Relaxed structures from a DFT study of interstitial P in MgZnO2 (Pmc21)

They can include metastable forms and reference structures, such as a clean host or a free molecule. Learned potentials proposed many of the starting structures, and made any amorphous part.

A periodic cell (Mg16O32PZn16, charge -1), relaxed in r2SCAN:
65
Lattice="-6.5291 5.614 5.1527 -6.5291 5.614 -5.1527 -6.5291 -5.614 5.1527" pbc="T T T"
Mg -6.534 4.706 -2.572
O -8.186 3.818 -2.032
O -4.934 3.768 -1.97
O -9.833 6.597 -2.039
O -8.178 1.068 -0.401
Mg -10.058 0.837 -0.219
Mg -6.298 0.831 -0.232
Zn -8.184 4.121 -0.08
Mg -9.831 6.746 -0.088
Mg -3.217 0.969 -0.003
Zn -11.383 3.761 0.021
Zn -4.988 3.755 0.015
Zn -11.532 9.383 -0.04
Mg -13.026 6.529 0.295
O -11.518 1.856 0.546
O -4.843 1.853 0.543
O -13.08 4.596 0.614
O -9.892 4.936 0.574
O -6.474 4.939 0.569
O -11.418 7.574 0.596
O -13.1 10.349 0.626
P -8.172 2.164 0.909
Zn -11.317 1.841 2.533
Zn -5.053 1.84 2.531
Mg -13.051 4.554 2.546
Mg -9.776 4.665 2.534
Mg -6.593 4.664 2.528
Zn -11.309 7.543 2.546
Mg -9.843 -0.905 2.615
Mg -6.526 -0.902 2.618
Mg -3.308 -0.908 2.577
Zn -14.715 1.91 2.556
Zn -14.724 7.436 2.759
O -16.542 6.463 2.924
O -12.895 6.464 2.911
O -8.184 -1.829 3.109
O -13.065 0.986 3.114
Zn -8.188 1.733 3.084
O -11.39 3.731 3.137
O -4.98 3.729 3.133
O -4.906 -1.841 3.188
O -14.715 3.78 3.206
O -9.755 6.533 3.192
O -8.184 3.782 3.28
O -9.909 0.849 3.473
O -6.462 0.852 3.476
Mg -6.613 -4.648 5.149
Zn -8.181 -1.857 5.096
Mg -13.063 1.135 5.066
Zn -11.367 3.772 5.118
Zn -14.712 3.927 5.201
Zn -8.186 3.735 5.253
Mg -9.875 0.912 5.444
O -8.179 -3.713 5.74
O -14.713 1.98 5.689
O -9.818 -1.02 5.766
O -8.187 1.852 5.84
O -11.478 1.962 5.753
O -16.449 4.693 5.788
O -12.977 4.696 5.79
O -9.799 4.739 5.776
Mg -9.849 -1.057 7.7
Zn -14.716 1.9 7.666
Zn -11.593 1.934 7.705
O -13.146 0.919 8.344

A periodic cell (Mg16O32PZn16, charge +1), relaxed in r2SCAN with forces of up to 0.20 eV/Å left:
65
Lattice="-6.5291 5.614 5.1527 -6.5291 5.614 -5.1527 -6.5291 -5.614 5.1527" pbc="T T T"
Mg -9.847 4.674 -2.51
Mg -6.528 4.656 -2.53
O -8.191 3.709 -2.01
O -4.915 3.738 -1.966
O -9.711 6.526 -1.939
Mg -10.043 0.825 -0.236
Mg -6.595 0.906 -0.097
Zn -11.478 3.728 -0.053
Zn -11.517 9.288 -0.06
Mg -3.338 0.952 0.004
Zn -4.916 3.736 -0.001
Zn -8.238 3.766 -0.024
Mg -9.801 6.574 0.02
Mg -12.937 6.436 0.283
O -8.443 1.748 0.506
O -11.502 1.842 0.505
O -6.591 4.671 0.542
O -5.009 1.84 0.572
O -9.835 4.675 0.603
O -13.093 4.566 0.703
O -11.378 7.5 0.695
O -13.027 10.334 0.667
P -8.447 1.054 2.059
Mg -9.815 -1.141 2.428
Zn -4.77 1.826 2.544
Zn -11.569 1.924 2.453
Mg -6.474 4.804 2.491
Zn -14.745 7.485 2.466
Mg -6.595 -0.891 2.552
Zn -14.677 1.859 2.551
Mg -13.069 4.587 2.65
Mg -9.77 4.664 2.584
Zn -11.426 7.481 2.647
O -9.917 0.841 2.903
O -16.352 6.511 3
O -4.95 -1.861 3.127
O -4.949 3.733 3.09
O -13.127 6.521 3.084
O -8.181 -1.919 3.166
O -13.064 0.915 3.171
O -14.726 3.725 3.158
O -11.386 3.728 3.157
O -9.827 6.522 3.204
O -8.058 4.138 3.372
O -6.106 0.814 3.523
Zn -7.4 2.347 3.454
Mg -9.79 0.927 5.022
Mg -6.605 -4.673 5.098
Zn -8.176 -1.917 5.128
Mg -13.079 0.962 5.12
Zn -14.718 3.717 5.143
Zn -11.429 3.725 5.144
Zn -8.212 3.952 5.353
O -8.118 1.892 5.538
O -11.399 1.823 5.628
O -16.412 4.625 5.615
O -8.224 -3.793 5.729
O -9.806 -0.918 5.68
O -13.058 4.67 5.675
O -14.69 1.846 5.758
O -9.886 4.728 5.84
Mg -9.8 -1.002 7.647
Zn -11.437 1.936 7.606
Zn -14.706 1.827 7.742
O -13.005 0.996 8.292

A periodic cell (Mg16O32PZn16, charge +3), relaxed in r2SCAN with forces of up to 0.36 eV/Å left:
65
Lattice="-6.5291 5.614 5.1527 -6.5291 5.614 -5.1527 -6.5291 -5.614 5.1527" pbc="T T T"
Mg -9.711 4.749 -2.546
O -7.755 4.095 -2.221
O -5.291 4.08 -2.248
O -9.755 6.594 -1.922
P -6.514 5.098 -1.762
Zn -11.139 9.423 -0.236
Mg -9.798 0.99 0.03
Mg -6.528 0.985 0.035
Mg -3.265 0.991 0.027
Zn -11.45 3.801 -0.017
Mg -9.817 6.673 0.046
Mg -13.06 0.954 0.08
O -11.407 1.931 0.528
O -8.167 1.894 0.543
O -4.893 1.898 0.548
Zn -8.179 3.809 0.519
Zn -4.879 3.813 0.564
O -13.058 4.752 0.637
O -9.835 4.792 0.587
O -11.546 7.67 0.719
O -6.537 4.589 1.058
Mg -13.068 8.958 1.415
O -13.054 0.688 2.362
Zn -14.767 1.961 2.491
Zn -11.348 1.961 2.491
Mg -9.869 -0.868 2.596
Mg -6.529 -0.94 2.584
Zn -8.176 1.792 2.55
Zn -4.886 1.788 2.556
Mg -16.215 4.71 2.564
Mg -13.054 4.683 2.598
Mg -9.9 4.717 2.551
Zn -14.747 7.373 2.706
Zn -11.374 7.417 2.719
O -8.32 3.7 3.013
O -4.748 3.702 3.011
Mg -6.536 4.616 3.023
O -8.229 -1.758 3.17
O -4.827 -1.756 3.169
O -6.532 0.945 3.184
O -9.831 0.974 3.227
O -14.645 3.76 3.2
O -11.463 3.761 3.2
O -16.338 6.554 3.222
O -13.057 6.612 3.192
O -9.789 6.56 3.218
Zn -8.466 3.805 4.909
Zn -8.14 -1.811 5.138
Mg -6.528 0.944 5.123
O -6.537 4.568 5.091
Mg -9.776 1.052 5.194
Zn -14.629 3.746 5.197
Zn -11.485 3.75 5.197
O -8.184 -3.683 5.682
O -9.751 -0.822 5.753
O -14.711 1.893 5.818
O -11.403 1.897 5.818
O -16.274 4.744 5.788
O -13.058 4.747 5.779
O -9.842 4.748 5.798
Mg -13.056 0.876 5.858
O -8.045 2.055 5.873
Zn -14.722 1.978 7.829
Zn -11.397 1.981 7.828
O -13.058 1.014 8.251

A periodic cell (Mg16O32PZn16, charge +5), relaxed in r2SCAN with forces of up to 0.35 eV/Å left:
65
Lattice="-6.5291 5.614 5.1527 -6.5291 5.614 -5.1527 -6.5291 -5.614 5.1527" pbc="T T T"
Mg -9.739 4.742 -2.553
O -7.746 4.16 -2.166
O -5.311 4.158 -2.153
O -9.787 6.59 -1.943
P -6.532 4.905 -1.552
Zn -11.151 9.423 -0.294
Mg -6.531 0.955 0.011
Zn -11.473 3.781 0.028
O -6.535 4.716 0.015
Mg -9.847 6.684 0.01
Mg -9.832 0.978 0.074
Mg -3.227 0.977 0.077
O -8.158 1.867 0.547
O -4.903 1.867 0.548
Zn -8.355 3.716 0.528
Zn -4.705 3.713 0.512
O -11.468 1.891 0.619
O -9.864 4.825 0.614
O -13.059 4.751 0.665
O -11.561 7.7 0.711
Mg -13.059 8.971 1.43
Mg -6.528 -0.958 2.608
Mg -9.847 -0.869 2.602
Zn -8.141 1.758 2.552
Zn -4.915 1.763 2.554
Zn -14.762 1.955 2.576
Zn -11.355 1.954 2.575
Mg -13.06 4.642 2.615
Mg -16.235 4.718 2.573
Mg -9.886 4.721 2.576
Zn -14.769 7.229 2.626
Zn -11.347 7.232 2.626
O -8.22 3.739 2.875
O -4.837 3.738 2.886
Mg -6.528 4.655 3.095
O -8.228 -1.776 3.218
O -4.829 -1.777 3.217
O -6.528 0.927 3.205
O -9.799 0.979 3.212
O -14.678 3.774 3.214
O -11.441 3.773 3.213
O -13.057 6.602 3.17
O -13.057 0.794 3.336
O -16.366 6.543 3.265
O -9.751 6.546 3.268
Zn -8.435 3.806 4.852
Mg -6.53 -4.589 5.053
Mg -6.529 0.932 5.133
O -6.53 4.632 5.12
Zn -8.114 -1.833 5.181
Mg -9.741 1.07 5.166
Zn -14.655 3.793 5.198
Zn -11.464 3.791 5.197
O -8.12 -3.723 5.774
O -9.729 -0.791 5.762
Mg -13.06 1.112 5.793
O -14.782 1.936 5.801
O -11.338 1.934 5.8
O -16.323 4.723 5.793
O -13.058 4.734 5.8
O -9.793 4.721 5.789
O -8.028 2.085 5.861
Zn -14.776 2.008 7.778
Zn -11.342 2.007 7.778
O -13.059 0.979 8.04

A periodic cell (Mg16O32PZn16, atomic moments summing to 0.5 μB), relaxed in r2SCAN with forces of up to 0.22 eV/Å left:
65
Lattice="-6.5291 5.614 5.1527 -6.5291 5.614 -5.1527 -6.5291 -5.614 5.1527" pbc="T T T"
Mg -6.534 4.708 -2.588
O -8.184 3.821 -2.019
O -4.949 3.765 -1.974
O -9.84 6.59 -2.032
Mg -10.054 0.743 -0.282
Mg -6.314 0.743 -0.285
O -8.184 1.236 -0.263
Zn -8.182 4.214 -0.088
Mg -9.847 6.731 -0.076
Mg -3.259 1.006 0.028
Zn -11.384 3.755 -0.002
Zn -4.985 3.757 0.001
Zn -11.528 9.368 -0.031
Mg -13.033 6.515 0.258
O -11.412 1.846 0.556
O -4.958 1.847 0.552
O -13.076 4.584 0.588
O -9.905 4.92 0.593
O -6.462 4.922 0.597
O -11.438 7.558 0.597
O -13.082 10.367 0.614
P -8.184 2.281 0.975
Mg -13.064 4.534 2.516
Zn -11.35 7.542 2.545
Mg -9.846 -0.928 2.609
Mg -6.524 -0.931 2.61
Mg -3.307 -0.909 2.565
Zn -5.036 1.841 2.555
Zn -14.717 1.896 2.575
Zn -11.342 1.853 2.561
Mg -9.795 4.712 2.566
Mg -6.572 4.709 2.568
Zn -14.711 7.47 2.694
O -16.461 6.452 2.907
O -12.962 6.454 2.904
O -8.185 -1.839 3.102
O -13.063 0.979 3.121
O -11.398 3.743 3.139
O -4.97 3.734 3.138
O -4.892 -1.855 3.176
Zn -8.188 1.748 3.163
O -14.713 3.765 3.212
O -9.789 6.57 3.22
O -8.185 3.817 3.265
O -9.905 0.848 3.431
O -6.471 0.844 3.433
Zn -8.18 -1.87 5.076
Mg -13.05 1.118 5.077
Zn -11.366 3.757 5.122
Mg -6.581 -4.611 5.181
Zn -14.707 3.834 5.209
Zn -8.185 3.786 5.241
Mg -9.864 0.9 5.408
O -9.817 -1.03 5.74
O -14.714 1.918 5.709
O -11.458 1.944 5.747
O -8.184 -3.712 5.758
O -8.185 1.875 5.771
O -16.417 4.661 5.779
O -13.003 4.663 5.78
O -9.814 4.757 5.767
Mg -9.834 -1.082 7.669
Zn -14.714 1.886 7.692
Zn -11.547 1.919 7.695
O -13.11 0.953 8.373

A periodic cell (Mg16O32PZn16, charge +2, atomic moments summing to 0.7 μB), relaxed in r2SCAN with forces of up to 0.27 eV/Å left:
65
Lattice="-6.5291 5.614 5.1527 -6.5291 5.614 -5.1527 -6.5291 -5.614 5.1527" pbc="T T T"
Mg -6.547 4.653 -2.561
Mg -9.838 4.661 -2.532
O -8.192 3.699 -2.009
O -4.952 3.73 -1.96
O -9.703 6.509 -1.942
Mg -10.07 0.837 -0.271
Mg -6.562 0.921 -0.124
Zn -11.47 3.725 -0.052
Mg -3.332 0.961 0.007
Zn -4.938 3.736 0.004
Zn -8.242 3.844 -0.048
Mg -9.789 6.582 0.017
Zn -11.488 9.315 -0.038
Mg -12.903 6.423 0.332
O -11.504 1.842 0.507
O -8.471 1.749 0.561
O -5.004 1.845 0.583
O -9.846 4.684 0.608
O -6.594 4.679 0.554
O -13.051 10.328 0.627
O -13.09 4.553 0.699
O -11.355 7.521 0.698
P -8.482 1.057 2.022
Zn -11.605 1.953 2.441
Mg -9.861 -1.175 2.468
Zn -4.735 1.827 2.543
Mg -6.499 4.78 2.503
Zn -14.74 7.486 2.46
Mg -6.539 -0.919 2.583
Zn -14.678 1.862 2.553
Mg -13.09 4.579 2.644
Mg -9.793 4.658 2.584
Zn -11.412 7.472 2.65
O -9.854 0.909 2.87
O -16.348 6.506 2.975
O -8.18 -1.866 3.15
O -4.924 -1.89 3.131
O -4.956 3.726 3.113
O -13.122 6.517 3.063
O -13.059 0.908 3.158
O -14.744 3.727 3.171
O -11.409 3.734 3.172
O -9.801 6.522 3.205
O -8.093 3.956 3.281
O -6.093 0.803 3.536
Zn -7.277 2.287 3.522
Mg -6.615 -4.657 5.11
Zn -8.182 -1.906 5.124
Mg -9.788 0.941 5.076
Mg -13.077 0.963 5.111
Zn -14.716 3.722 5.148
Zn -11.455 3.736 5.156
Zn -8.228 3.935 5.311
O -8.094 1.88 5.522
O -11.408 1.835 5.629
O -8.23 -3.773 5.732
O -9.82 -0.918 5.659
O -16.383 4.681 5.672
O -13.082 4.715 5.719
O -14.681 1.86 5.756
O -9.884 4.725 5.814
Mg -9.811 -1.011 7.629
Zn -11.461 1.907 7.606
Zn -14.698 1.857 7.733
O -13.033 0.972 8.304

A periodic cell (Mg16O32PZn16, charge +4, atomic moments summing to 0.5 μB), relaxed in r2SCAN with forces of up to 0.16 eV/Å left:
65
Lattice="-6.5291 5.614 5.1527 -6.5291 5.614 -5.1527 -6.5291 -5.614 5.1527" pbc="T T T"
Mg -9.742 4.738 -2.545
O -7.75 4.181 -2.183
O -5.309 4.182 -2.177
O -9.789 6.585 -1.936
P -6.531 4.92 -1.573
Zn -11.144 9.419 -0.302
Mg -6.529 0.953 0.016
Zn -11.468 3.777 0.028
O -6.533 4.732 -0.003
Mg -9.855 6.685 0.019
Mg -9.832 0.975 0.075
Mg -3.228 0.976 0.076
Zn -8.335 3.721 0.529
Zn -4.724 3.724 0.519
O -11.47 1.885 0.62
O -8.16 1.86 0.551
O -4.9 1.863 0.551
O -9.866 4.822 0.609
O -13.058 4.742 0.663
O -11.561 7.7 0.709
Mg -13.059 8.971 1.424
Mg -6.529 -0.96 2.61
Mg -9.846 -0.875 2.61
Zn -8.139 1.758 2.555
Zn -4.918 1.762 2.555
Zn -11.35 1.95 2.576
Zn -14.767 1.95 2.577
Mg -13.059 4.642 2.614
Mg -16.227 4.719 2.568
Mg -9.892 4.721 2.569
Zn -14.767 7.253 2.65
Zn -11.35 7.255 2.651
O -8.222 3.742 2.863
O -4.836 3.742 2.869
Mg -6.529 4.655 3.081
O -8.223 -1.78 3.215
O -4.834 -1.781 3.214
O -6.528 0.918 3.213
O -9.798 0.973 3.219
O -14.676 3.769 3.214
O -11.442 3.768 3.213
O -13.058 6.583 3.183
O -13.058 0.817 3.343
O -16.373 6.531 3.27
O -9.745 6.533 3.271
Zn -8.443 3.804 4.848
Mg -6.53 -4.594 5.051
Mg -6.529 0.928 5.143
O -6.531 4.633 5.109
Zn -8.119 -1.838 5.181
Mg -9.734 1.071 5.173
Zn -14.659 3.796 5.199
Zn -11.458 3.794 5.197
O -8.118 -3.73 5.774
O -9.723 -0.792 5.76
Mg -13.06 1.114 5.786
O -14.781 1.936 5.798
O -11.338 1.935 5.797
O -16.322 4.726 5.802
O -13.058 4.729 5.804
O -9.796 4.725 5.798
O -8.028 2.086 5.86
Zn -14.78 2.001 7.779
Zn -11.34 1.999 7.778
O -13.06 0.98 8.041

A periodic cell (Mg16O32PZn16, charge +5), relaxed in r2SCAN with forces of up to 0.39 eV/Å left:
65
Lattice="-6.5291 5.614 5.1527 -6.5291 5.614 -5.1527 -6.5291 -5.614 5.1527" pbc="T T T"
Mg -6.498 4.607 -2.408
O -8.623 3.995 -2.164
O -9.898 6.088 -2.124
O -4.888 3.72 -1.919
P -9.924 4.644 -1.588
Mg -3.405 1.261 -0.419
Mg -9.849 0.914 0.009
O -9.836 4.663 -0.013
Zn -11.505 9.395 0.031
Mg -6.566 0.971 0.05
Zn -4.9 3.779 0.061
O -6.552 4.768 0.542
O -11.556 7.515 0.536
O -11.46 1.796 0.643
O -8.237 1.799 0.611
O -4.924 1.887 0.591
Zn -8.054 3.644 0.59
Mg -9.842 6.674 0.59
Zn -11.624 3.654 0.656
O -13.153 4.731 0.696
O -13.343 10.341 0.747
Mg -2.142 -0.133 1.411
Zn -5.026 1.914 2.544
Mg -6.468 4.745 2.536
Zn -14.813 7.433 2.524
Zn -11.63 7.568 2.487
Mg -9.787 -1.001 2.617
Mg -6.495 -0.959 2.567
Zn -11.421 1.743 2.649
Zn -8.214 1.683 2.599
Zn -14.435 2.182 2.578
Mg -13.143 4.818 2.684
O -9.844 6.582 2.731
O -11.504 3.733 2.933
O -8.127 3.713 2.861
O -13.17 0.886 3.143
Mg -9.811 4.654 3.079
O -8.11 -1.872 3.23
O -4.66 -1.74 3.18
O -9.829 0.858 3.249
O -6.535 0.878 3.171
O -4.951 3.741 3.207
O -14.741 3.872 3.238
O -16.382 6.56 3.199
O -13.168 6.683 3.238
Zn -8.048 3.552 4.864
Mg -6.532 -4.656 5.134
Mg -6.592 0.926 5.12
Mg -13.085 1.028 5.118
Zn -11.456 3.78 5.131
O -9.741 4.832 5.077
Zn -8.22 -1.83 5.192
Mg -9.842 0.931 5.197
Zn -14.753 3.817 5.222
O -14.681 1.922 5.698
O -11.448 1.935 5.725
O -8.206 1.87 5.727
O -13.046 4.697 5.749
O -8.281 -3.888 5.809
O -9.821 -0.927 5.822
O -16.418 4.68 5.807
Zn -11.415 1.833 7.677
Zn -14.575 1.948 7.661
Mg -9.861 -0.941 7.781
O -13.039 0.968 8.344

A periodic cell (Mg16O32PZn16, charge +3), relaxed in r2SCAN with forces of up to 0.24 eV/Å left:
65
Lattice="-6.5291 5.614 5.1527 -6.5291 5.614 -5.1527 -6.5291 -5.614 5.1527" pbc="T T T"
Mg -6.527 4.653 -2.564
O -8.185 3.726 -1.967
O -4.962 3.733 -1.894
O -9.769 6.531 -1.935
Mg -10.129 1.139 -0.61
Mg -6.496 0.911 -0.077
Mg -3.31 0.963 0.043
Zn -11.468 3.806 -0.036
Zn -8.238 3.826 -0.005
Mg -9.772 6.588 0.019
Zn -11.451 9.367 -0.004
Zn -5.072 3.659 0.088
Mg -12.916 6.546 0.161
O -8.449 1.602 0.437
O -11.506 1.906 0.456
O -9.828 4.704 0.599
O -6.617 4.673 0.636
O -11.335 7.566 0.644
O -13.005 10.332 0.629
O -4.967 1.83 0.663
O -13.034 4.708 0.707
P -8.73 0.338 1.429
Zn -11.523 1.904 2.425
Mg -6.603 -0.88 2.507
Zn -14.579 7.544 2.501
Mg -3.302 -0.939 2.604
O -9.683 0.865 2.644
Zn -14.678 1.818 2.595
Zn -4.858 1.867 2.649
Mg -13.019 4.636 2.648
Mg -9.793 4.669 2.565
Mg -6.524 4.674 2.598
Zn -11.368 7.511 2.611
O -16.34 6.534 2.664
O -4.955 -1.823 3.137
O -14.688 3.733 3.135
O -11.376 3.697 3.118
O -13.051 6.552 3.123
O -13.022 0.901 3.156
O -8.161 3.816 3.214
O -4.859 3.793 3.181
O -9.811 6.516 3.229
O -8.116 -1.921 3.264
O -6.409 0.91 3.352
Zn -7.988 1.959 3.366
Mg -9.808 -1.04 3.481
Mg -6.601 -4.66 5.141
Mg -13.085 0.922 5.111
Zn -14.534 3.639 5.07
Zn -11.336 3.736 5.079
Zn -7.976 -1.957 5.233
Zn -8.156 3.913 5.228
O -9.81 -0.941 5.522
O -11.491 1.87 5.647
O -8.113 1.902 5.551
O -12.969 4.656 5.634
O -16.219 5.077 5.631
O -8.202 -3.785 5.785
Mg -9.815 1.006 5.791
O -14.677 1.865 5.767
O -9.799 4.71 5.8
Mg -9.765 -1.088 7.575
Zn -11.713 2.031 7.575
Zn -14.737 1.855 7.757
O -13.074 0.911 8.335

A periodic cell (Mg16O32PZn16, charge +2, atomic moments summing to 0.7 μB), relaxed in r2SCAN with forces of up to 0.42 eV/Å left:
65
Lattice="-6.5291 5.614 5.1527 -6.5291 5.614 -5.1527 -6.5291 -5.614 5.1527" pbc="T T T"
Mg -6.553 4.765 -2.55
O -8.126 3.816 -1.98
O -9.832 6.514 -1.967
Zn -11.577 9.321 -0.11
Mg -13.064 0.918 0.022
Mg -9.771 0.95 0.025
Mg -6.508 0.938 -0.003
Mg -3.257 0.929 0.001
Zn -11.41 3.775 0.016
Zn -8.178 3.812 -0.011
Mg -9.8 6.582 -0.015
Zn -4.85 3.787 0.286
O -8.117 1.918 0.463
O -4.885 1.875 0.509
O -11.438 1.863 0.596
O -13.057 4.718 0.557
O -9.794 4.729 0.64
O -6.524 4.726 0.588
O -11.428 7.508 0.651
O -13.068 10.288 0.656
Mg -9.52 -1.568 1.951
O -9.296 0.405 2.374
Zn -7.96 1.923 2.427
Zn -4.892 1.795 2.516
Zn -14.813 1.853 2.49
Zn -11.776 2.042 2.513
Mg -13.097 4.681 2.497
Zn -11.418 7.094 2.511
Mg -6.547 -0.971 2.635
Mg -3.267 -0.962 2.575
Mg -9.787 4.584 2.595
Mg -6.571 4.618 2.557
Zn -14.632 7.57 2.679
Mg -16.328 4.57 2.932
O -14.606 3.686 3.092
O -4.994 3.656 3.095
O -16.326 6.574 3.063
O -8.117 -2.013 3.19
O -4.888 -1.827 3.209
O -11.119 -1.117 3.191
O -6.501 0.909 3.182
O -8.177 3.681 3.18
O -11.477 3.81 3.182
O -13.067 6.516 3.194
O -9.776 6.475 3.19
O -13.235 0.975 3.252
P -10.417 0.34 3.459
Zn -14.458 3.672 4.99
Mg -6.564 0.973 5.132
Zn -8.193 -1.865 5.173
Mg -13.114 1.004 5.223
Zn -11.417 3.736 5.192
Zn -8.19 3.711 5.183
O -16.308 4.56 5.236
O -8.16 -3.78 5.696
O -14.762 1.926 5.834
O -8.15 1.865 5.821
O -13.053 4.71 5.807
O -9.796 4.686 5.759
O -11.515 1.906 5.88
O -9.746 -1.024 6.042
Mg -9.828 0.918 5.989
Zn -14.614 1.731 7.813
Zn -11.527 1.934 7.872
O -13.029 0.811 8.388

A periodic cell (Mg16O32PZn16, atomic moments summing to 0.6 μB), relaxed in r2SCAN with forces of up to 0.30 eV/Å left:
65
Lattice="-6.5291 5.614 5.1527 -6.5291 5.614 -5.1527 -6.5291 -5.614 5.1527" pbc="T T T"
Mg -6.48 4.614 -2.602
O -8.141 3.761 -1.993
O -9.778 6.505 -1.97
O -4.879 3.724 -1.915
Zn -11.769 9.168 -0.167
Mg -3.247 0.898 -0.064
Mg -9.771 1.234 -0.062
Mg -13.043 0.918 0.009
Mg -6.51 0.918 0.015
Zn -11.441 3.81 -0.011
Zn -8.12 3.816 -0.019
Mg -9.775 6.545 -0.003
Zn -4.919 3.628 0.082
O -11.497 7.32 0.542
O -4.856 1.766 0.582
O -11.462 1.934 0.564
O -8.083 1.951 0.555
O -13.075 4.679 0.596
O -9.78 4.675 0.586
O -6.475 4.668 0.589
O -13.152 10.278 0.593
O -9.696 -0.099 1.393
Mg -6.554 -1.001 2.543
Zn -14.65 1.752 2.546
Mg -12.998 4.673 2.539
Mg -9.776 4.65 2.544
Mg -6.556 4.664 2.53
Zn -11.397 7.499 2.528
Mg -3.251 -0.973 2.561
Zn -8.22 1.842 2.552
Zn -4.908 1.758 2.553
Zn -11.341 1.856 2.563
Mg -16.307 4.577 2.59
Zn -14.6 7.487 2.641
O -14.596 3.665 3.004
O -4.957 3.666 3.013
O -12.975 0.874 3.132
O -6.579 0.872 3.132
O -8.155 3.745 3.138
O -11.398 3.754 3.142
O -16.303 6.51 3.132
O -9.775 6.524 3.12
O -8.136 -1.908 3.247
O -4.891 -1.849 3.166
Mg -9.766 -0.804 3.241
O -13.008 6.512 3.207
O -9.783 1.15 3.539
Zn -14.326 3.512 4.979
Mg -12.937 0.866 5.096
Mg -6.599 0.878 5.097
Zn -11.351 3.7 5.112
Zn -8.217 3.701 5.109
Zn -8.103 -1.98 5.242
Mg -9.774 1.032 5.455
P -16.306 4.221 5.646
O -8.165 -3.846 5.731
O -9.778 -0.941 5.682
O -14.57 1.671 5.701
O -12.957 4.654 5.733
O -11.459 1.881 5.835
O -8.089 1.882 5.831
O -9.784 4.672 5.751
Zn -14.674 1.874 7.677
Zn -11.478 1.88 7.796
O -13.061 0.888 8.357

A periodic cell (Mg16O32PZn16, atomic moments summing to 0.6 μB), relaxed in r2SCAN with forces of up to 0.19 eV/Å left:
65
Lattice="-6.5291 5.614 5.1527 -6.5291 5.614 -5.1527 -6.5291 -5.614 5.1527" pbc="T T T"
Mg -6.641 4.742 -2.643
Mg -9.856 4.564 -2.199
O -8.127 3.71 -1.986
O -5.04 3.927 -1.965
O -9.82 6.566 -2.029
Mg -9.824 0.967 0.013
Mg -6.508 0.992 -0.02
Zn -11.627 3.659 -0.035
Zn -8.053 3.671 -0.048
Zn -4.941 3.744 0.014
Zn -11.472 9.415 0.009
O -9.854 4.524 0.218
Mg -9.77 6.547 0.15
O -11.461 1.832 0.629
O -8.171 1.833 0.623
O -13.118 4.705 0.638
O -11.469 7.512 0.551
O -13.139 10.335 0.552
O -4.936 1.904 0.721
O -6.571 4.714 0.664
Mg -3.232 0.889 0.855
Mg -9.768 4.227 2.217
O -9.229 6.087 2.218
Mg -6.549 -0.919 2.531
Zn -14.799 7.487 2.523
Zn -11.701 7.695 2.52
Mg -9.861 -0.966 2.597
Zn -11.474 1.822 2.607
Zn -8.145 1.769 2.607
Mg -13.064 4.709 2.602
Mg -6.643 4.698 2.634
Zn -4.99 1.955 2.726
Zn -14.653 1.996 2.787
O -11.422 3.74 3.129
O -5.046 -1.925 3.168
O -8.18 -1.818 3.157
O -13.091 0.929 3.208
O -9.819 0.908 3.167
O -6.531 0.884 3.232
O -8.194 3.631 3.188
O -4.958 3.833 3.188
O -14.734 3.882 3.175
O -16.382 6.551 3.201
O -13.202 6.579 3.17
P -10.025 6.654 3.535
Mg -13.035 0.942 5.144
Mg -9.815 0.949 5.124
Zn -14.706 3.889 5.137
Mg -6.592 -4.625 5.159
Zn -8.217 -1.898 5.174
Mg -6.568 0.947 5.183
Zn -11.366 3.798 5.15
Zn -8.277 3.763 5.174
O -14.624 1.985 5.567
O -9.837 -0.912 5.74
O -11.428 1.876 5.698
O -8.201 1.853 5.713
O -13.03 4.743 5.723
O -16.367 4.716 5.786
O -8.104 -3.685 5.947
O -9.819 4.557 6.089
Zn -14.436 2.045 7.534
Mg -9.854 -0.911 7.71
Zn -11.428 1.864 7.67
O -13.051 0.964 8.347

A periodic cell (Mg16O32PZn16, charge -1), relaxed in r2SCAN with forces of up to 0.14 eV/Å left:
65
Lattice="-6.5291 5.614 5.1527 -6.5291 5.614 -5.1527 -6.5291 -5.614 5.1527" pbc="T T T"
Mg -6.494 4.695 -2.598
O -4.917 3.653 -2.075
O -8.161 3.856 -2.04
O -9.793 6.556 -2.021
Mg -6.477 0.943 -0.072
Mg -3.254 0.944 -0.092
Zn -11.451 3.846 -0.062
Zn -4.762 3.792 -0.065
Zn -8.12 3.861 -0.067
Mg -9.79 6.57 -0.055
Zn -11.531 9.291 0.004
Mg -9.778 0.973 0.141
O -11.504 1.965 0.424
O -8.051 1.971 0.384
O -4.862 1.864 0.495
O -13.139 4.731 0.494
O -6.434 4.733 0.505
O -9.787 4.709 0.569
O -11.445 7.414 0.55
O -13.072 10.331 0.596
Mg -9.771 -1.212 2.377
Zn -7.863 2.081 2.407
Mg -3.254 -0.901 2.485
Zn -14.753 1.908 2.462
Zn -4.836 1.905 2.465
Zn -11.721 2.053 2.45
Mg -9.786 4.611 2.538
Mg -13.147 4.731 2.457
Mg -6.414 4.733 2.467
Zn -11.441 7.392 2.528
Mg -6.539 -0.924 2.553
Zn -14.66 7.58 2.675
P -9.783 1.141 2.859
Mg -16.31 4.588 2.975
O -8.101 -1.988 3.059
O -4.872 -1.767 3.115
O -13.173 0.947 3.132
O -6.429 0.954 3.118
O -11.53 3.923 3.099
O -8.037 3.936 3.105
O -13.083 6.535 3.137
O -9.787 6.499 3.107
O -14.596 3.703 3.2
O -4.965 3.702 3.203
O -16.307 6.567 3.183
O -9.696 -0.023 4.018
Mg -6.554 -4.66 5.09
Zn -8.292 -1.81 5.067
Mg -12.996 0.985 5.084
Mg -6.587 0.987 5.075
Zn -11.396 3.711 5.07
Zn -8.159 3.723 5.078
Zn -14.549 3.667 5.156
O -16.303 4.557 5.483
O -8.178 -3.743 5.645
Mg -9.777 0.802 5.741
O -14.663 1.793 5.706
O -13.01 4.709 5.745
O -9.782 4.697 5.672
O -11.42 1.886 5.811
O -8.145 1.902 5.823
O -9.794 -1.147 6.189
Zn -14.65 1.756 7.683
Zn -11.423 1.959 7.816
O -12.997 0.921 8.298
